Calculated properties

Within r²SCAN+rVV10, NaNO2 in Imm2 is found to have a frequency of the highest optical mode at Γ with LO–TO splitting of 1386 cm⁻¹.

In the lab, CuBr (F-43m) shows a zone-centre LO phonon of 164 cm⁻¹ (from phonon structure interval of free-exciton excitation spectrum, low temperature, luminescence excitation spectrum). gamma-copper(I) bromide was studied in r²SCAN0, where its frequency of the highest optical mode at Γ with LO–TO splitting equals 164 cm⁻¹ and its ω_LO(Γ) equals 164 cm⁻¹.

Within PBEsol, harmonic, on the crystal relaxed again in that, delafossite LaCuO2 is found to have a frequency of the highest optical mode at Γ with LO–TO splitting of 695 cm⁻¹.

Within r²SCAN+rVV10, cuprous chromite in R-3m, No. 166 (remark: with HSE06's ε∞) is found to have a frequency of the highest optical mode at Γ with LO–TO splitting of 778 cm⁻¹.

Within RPBE, magnesium aluminate spinel in Fd-3m, No. 227 is found to have a frequency of the highest optical mode at Γ with LO–TO splitting of 800 cm⁻¹.

Within r²SCAN+D3, potassium triniobate in Cmcm, No. 63 is found to have a frequency of the highest optical mode at Γ with LO–TO splitting of 1007 cm⁻¹.

Within BLYP, Ca12Al14O33 in I-4 is found to have a frequency of the highest optical mode at Γ with LO–TO splitting of 883 cm⁻¹.

Within revPBE, 2H-tin disulfide in P-3m1, No. 164 (remark: it relaxed far from the starting structure) is found to have a frequency of the highest optical mode at Γ with LO–TO splitting of 338 cm⁻¹.